Calculated properties

Compound; Symmetry; Case; Theory; Result; lab value
orthorhombic Ge2 Hf1 Ti1; Amm2, no. 38; (010)-oriented surface, 3.8 Å slab; PET-OMat-S (machine-learned potential); surface energy 1.6 J/m2; -
monoclinic S8 Sn3 Zr1; C2/m, no. 12; Sb-on-S substitution (Sb_{S}) (site 3 of 4), 12.5% Sb doping; r²SCAN+rVV10; computed gap between filled and empty levels 0.000 eV; -
calcium molybdenum oxide (CaMoO4); -; (001)-oriented film, roughly 8 Å in thickness, outermost O sites occupied by S; r²SCAN; computed smallest direct gap 1.898 eV; -
hcp copper; -; (10-10)-oriented surface, 10.9 Å slab; GGA-PBE; computed band gap 0.0 eV; bulk Cu (phase not stated): band gap = 0 eV (a metal, no gap)